Calculated properties

PBEsol+DMFT run on HfNb2N in P4/nmm finished: maximum long-time d-shell magnetic moment in the paramagnetic phase = 0.189 Bohr magnetons, largest instantaneous d-shell magnetic moment = 1.739 Bohr magnetons, ratio of the quasiparticle effective mass to the band mass = 1.105
PBEsol+DMFT run on Zr2TaVN2 in P4mm finished: maximum long-time d-shell magnetic moment in the paramagnetic phase = 0.218 Bohr magnetons, largest instantaneous d-shell magnetic moment = 1.813 Bohr magnetons, ratio of the quasiparticle effective mass to the band mass = 1.152
PBEsol+DMFT run on Ti4Fe3Ir in P4/mmm finished: maximum long-time d-shell magnetic moment in the paramagnetic phase = 0.340 Bohr magnetons, largest instantaneous d-shell magnetic moment = 1.694 Bohr magnetons, ratio of the quasiparticle effective mass to the band mass = 1.404
PBEsol+DMFT run on CoPd2InSb in P-6m2 finished: maximum long-time d-shell magnetic moment in the paramagnetic phase = 0.318 Bohr magnetons, largest instantaneous d-shell magnetic moment = 1.392 Bohr magnetons, ratio of the quasiparticle effective mass to the band mass = 1.365
PBEsol+DMFT run on orthorhombic PrFeGe2 in Cmcm, orthorhombic finished: maximum long-time d-shell magnetic moment in the paramagnetic phase = 0.434 Bohr magnetons, largest instantaneous d-shell magnetic moment = 1.782 Bohr magnetons, ratio of the quasiparticle effective mass to the band mass = 1.399
PBEsol+DMFT run on orthorhombic ScWFe in Imma, orthorhombic finished: maximum long-time d-shell magnetic moment in the paramagnetic phase = 0.440 Bohr magnetons, largest instantaneous d-shell magnetic moment = 1.829 Bohr magnetons, ratio of the quasiparticle effective mass to the band mass = 1.406
PBEsol+DMFT run on tetragonal NbVFe in P4/mmm, tetragonal, 1 + 1 superlattice finished: maximum long-time d-shell magnetic moment in the paramagnetic phase = 0.625 Bohr magnetons, largest instantaneous d-shell magnetic moment = 1.892 Bohr magnetons, ratio of the quasiparticle effective mass to the band mass = 1.692
PBEsol+DMFT run on trigonal Fe3Ni3C2 in P312, trigonal, 2 + 2 superlattice finished: maximum long-time d-shell magnetic moment in the paramagnetic phase = 1.050 Bohr magnetons, largest instantaneous d-shell magnetic moment = 2.037 Bohr magnetons, ratio of the quasiparticle effective mass to the band mass = 2.293
PBEsol+DMFT run on hexagonal Ti5Cr in P-62m, hexagonal finished: maximum long-time d-shell magnetic moment in the paramagnetic phase = 2.576 Bohr magnetons, largest instantaneous d-shell magnetic moment = 3.170 Bohr magnetons
PBEsol+DMFT run on tetragonal PdNiSi in P4/nmm, tetragonal finished: maximum long-time d-shell magnetic moment in the paramagnetic phase = 0.022 Bohr magnetons, largest instantaneous d-shell magnetic moment = 0.955 Bohr magnetons, ratio of the quasiparticle effective mass to the band mass = 1.096
PBEsol+DMFT run on cubic RuGe in Pm-3m, cubic finished: maximum long-time d-shell magnetic moment in the paramagnetic phase = 0.000 Bohr magnetons, largest instantaneous d-shell magnetic moment = 1.444 Bohr magnetons, ratio of the quasiparticle effective mass to the band mass = 1.089
PBEsol+DMFT run on monoclinic AuRhS2 in P2/c, monoclinic finished: maximum long-time d-shell magnetic moment in the paramagnetic phase = 0.023 Bohr magnetons, largest instantaneous d-shell magnetic moment = 1.164 Bohr magnetons
PBEsol+DMFT run on rhombohedral Ni5CuIn2 in R-3m, rhombohedral finished: maximum long-time d-shell magnetic moment in the paramagnetic phase = 0.254 Bohr magnetons, largest instantaneous d-shell magnetic moment = 1.020 Bohr magnetons, ratio of the quasiparticle effective mass to the band mass = 1.600
PBEsol+DMFT run on orthorhombic YNiPtB2C in Cmme, orthorhombic, 1 + 1 superlattice finished: maximum long-time d-shell magnetic moment in the paramagnetic phase = 0.052 Bohr magnetons, largest instantaneous d-shell magnetic moment = 1.044 Bohr magnetons, ratio of the quasiparticle effective mass to the band mass = 1.088
PBEsol+DMFT run on monoclinic TiGeO4 in P2_1, monoclinic, 2 + 2 superlattice finished: maximum long-time d-shell magnetic moment in the paramagnetic phase = 0.025 Bohr magnetons, largest instantaneous d-shell magnetic moment = 1.199 Bohr magnetons
PBEsol+DMFT run on Ba2ZrNbO6 in Pmma, 2 + 2 superlattice finished: maximum long-time d-shell magnetic moment in the paramagnetic phase = 0.212 Bohr magnetons, largest instantaneous d-shell magnetic moment = 1.481 Bohr magnetons, ratio of the quasiparticle effective mass to the band mass = 1.254
PBEsol+DMFT run on orthorhombic LuScMn2Ru2Si2Ge2 in C222, orthorhombic, 1 + 1 superlattice finished: maximum long-time d-shell magnetic moment in the paramagnetic phase = 2.704 Bohr magnetons, largest instantaneous d-shell magnetic moment = 3.051 Bohr magnetons
PBEsol+DMFT run on tetragonal MgCo2In in P4/mmm, tetragonal finished: maximum long-time d-shell magnetic moment in the paramagnetic phase = 0.317 Bohr magnetons, largest instantaneous d-shell magnetic moment = 1.383 Bohr magnetons, ratio of the quasiparticle effective mass to the band mass = 1.760
PBEsol+DMFT run on tetragonal VCoGe2 in P4/nmm, tetragonal finished: maximum long-time d-shell magnetic moment in the paramagnetic phase = 0.435 Bohr magnetons, largest instantaneous d-shell magnetic moment = 1.945 Bohr magnetons, ratio of the quasiparticle effective mass to the band mass = 1.435
PBEsol+DMFT run on orthorhombic MnFeCo2Si2 in Pmc2_1, orthorhombic, 1 + 1 superlattice finished: maximum long-time d-shell magnetic moment in the paramagnetic phase = 2.697 Bohr magnetons, largest instantaneous d-shell magnetic moment = 3.045 Bohr magnetons
PBEsol+DMFT run on hexagonal SrNiS3 in P6_3/mmc, hexagonal finished: maximum long-time d-shell magnetic moment in the paramagnetic phase = 0.000 Bohr magnetons, largest instantaneous d-shell magnetic moment = 1.099 Bohr magnetons
PBEsol+DMFT run on tetragonal ordered LaNiSn0.5Si0.5N in P4mm, tetragonal, 1 + 1 superlattice finished: maximum long-time d-shell magnetic moment in the paramagnetic phase = 0.071 Bohr magnetons, largest instantaneous d-shell magnetic moment = 0.969 Bohr magnetons, ratio of the quasiparticle effective mass to the band mass = 1.184
PBEsol+DMFT run on tetragonal Sc3Ru2Fe in P4/mmm, tetragonal finished: maximum long-time d-shell magnetic moment in the paramagnetic phase = 1.236 Bohr magnetons, largest instantaneous d-shell magnetic moment = 2.003 Bohr magnetons, ratio of the quasiparticle effective mass to the band mass = 1.988
PBEsol+DMFT run on tetragonal MgRu2CoC in P4/mmm, tetragonal finished: maximum long-time d-shell magnetic moment in the paramagnetic phase = 0.472 Bohr magnetons, largest instantaneous d-shell magnetic moment = 1.500 Bohr magnetons, ratio of the quasiparticle effective mass to the band mass = 1.513